Computed values

1. hafnon (hafnium silicate), Ti_Hf defect, charge -1, spin 1/2, about D2d symmetry, nucleus: O with 1 Si at 1.62 Å and 2 Hf at 2.12 to 2.25 Å, 4.05 Å from the atom with the most spin, mean of 8 alike: r2SCAN on HSE06 geometries (remark: in a test radical the isotropic part was over 25% off the all-electron value) isotropic ¹⁷O hyperfine coupling a -0.32 MHz, axial ¹⁷O hyperfine coupling b (A∥ = a + 2b) -0.19 MHz
2. clean Al(100) surface after uptake of 9.4 S atoms/nm², periodic surface cell, 1.27 nm² in area: r2SCAN+rVV10 (remark: a rebuilt layer, which a real surface needn't reach) mean Bader charge (added S bonded to 3 Al) -1.59 e, mean S-Al bond length (added S bonded to 3 Al) 2.312 Å
3. HfZrO4 (HZO) (P-1), Pt_Zr defect, chemically ordered alloy: r2SCAN with HSE06 band edges zero phonon line (electron capture at charge -1) 2.86 eV, relaxation energy (electron capture at charge -1) 2.59 eV, mean phonon energy (electron capture at charge -1) 30 meV, classical barrier to nonradiative capture (electron capture at charge -1) 0.01 eV
4. rock-salt MgO:(B,N) with 2 B_Mg and 2 N_O in 16 formula units, lowest arrangement found, stress-free, space group Cc, pseudocubic axes a ≤ b ≤ c, single domain at 0 K and fixed strain: r2SCAN+rVV10 with PBEsol's Born charges and ε∞ (remark: this method missed its lab check; the rock-salt cell is probably only metastable; r2SCAN+rVV10 misses the rise in permittivity seen in real (Be,Mg)O films) mean static permittivity 9.80, static permittivity along a 9.05, static permittivity along b 9.91, static permittivity along c 10.4